Computed values

According to DFT-r2SCAN, TaIr2 [Pnma] has an electron mean free path–resistivity product λρ_0 of 16.3 10⁻¹⁶ Ω m², a ρ × λ (best axis) of 10.8 10⁻¹⁶ Ω m², a worst-axis ρλ product of 39.7 10⁻¹⁶ Ω m² and a spin polarization of the current (negative for minority spin) of 0.00 %.
At the DFT-PBEsol level, Nb3GaAl8 [Immm] shows an electron mean free path–resistivity product λρ_0 of 70.1 10⁻¹⁶ Ω m², a ρ × λ (best axis) of 65.1 10⁻¹⁶ Ω m², a worst-axis ρλ product of 74.2 10⁻¹⁶ Ω m² and a spin polarization of the current (negative for minority spin) of 0.00 %.
At the DFT-PBEsol level, MoBe2 [Fd-3m] shows an electron mean free path–resistivity product λρ_0 of 23.7 10⁻¹⁶ Ω m², a ρ × λ (best axis) of 23.7 10⁻¹⁶ Ω m², a worst-axis ρλ product of 23.7 10⁻¹⁶ Ω m² and a spin polarization of the current (negative for minority spin) of 0.00 %.
According to DFT-r2SCAN, ScTaW2C4 [Pnma] has an electron mean free path–resistivity product λρ_0 of 79.1 10⁻¹⁶ Ω m², a ρ × λ (best axis) of 65.5 10⁻¹⁶ Ω m², a worst-axis ρλ product of 116.8 10⁻¹⁶ Ω m² and a spin polarization of the current (negative for minority spin) of 0.00 %.